First-principles data

Formula  Space group  Theory  Result
anatase-type SnO2  I41/amd  rigid-ion Morse (force field)  energy per atom referenced to the Fddd structure -434.4 meV/atom
defect chalcopyrite zinc gallium sulfide  -  r2SCAN+D3(BJ)  ΔE$_{f}$ -0.95 eV per atom